According to the study of a defect (r2SCAN+rVV10, against HSE06's band edges), interstitial H in GaSe2 in P-1 has a defect's formation energy in mid-gap, under the growth that favours it of 0.56 eV.
According to the study of a defect (r2SCAN+rVV10, against HSE06's band edges), interstitial H in RhAsSe in P213 has a defect's formation energy in mid-gap, under the growth that favours it of 1.58 eV.
At the the study of a defect (r2SCAN, against HSE06's band edges) level, S-site P (PS) in defect chalcopyrite Ga₂CdS₄ in I4̄, no. 82 shows a defect's formation energy in mid-gap, under the growth that favours it of 1.41 eV.
At the the study of a defect (r2SCAN+rVV10, against HSE06's band edges) level, a H interstitial (Hᵢ) in Be₂MgTe₂Se in P3m1, no. 156 shows a defect's formation energy in mid-gap, under the growth that favours it of 1.04 eV.
According to the study of a defect (r2SCAN+rVV10, against HSE06's band edges, with one trapped carrier's self-interaction removed), Te-site Sb (SbTe) in CdMgTe₂ in P4̄m2, no. 115 has a defect's formation energy in mid-gap, under the growth that favours it of 0.94 eV.
According to the study of a defect (r2SCAN, against HSE06's band edges, with one trapped carrier's self-interaction removed), K on Ba's site in Ba4ZrS6 in R-3c has a defect's formation energy in mid-gap, under the growth that favours it of -0.36 eV.
At the the study of a defect (r2SCAN+rVV10, against HSE06's band edges, with one trapped carrier's self-interaction removed) level, Al-site Be (BeAl) in Al₂MgTe₂S₂ in C2, no. 5 shows a defect's formation energy in mid-gap, under the growth that favours it of 0.63 eV.
According to the study of a defect (r2SCAN, against HSE06's band edges, with one trapped carrier's self-interaction removed), Na on Ca's site in BaCa7Cd2O10 in R-3m has a defect's formation energy in mid-gap, under the growth that favours it of -0.22 eV.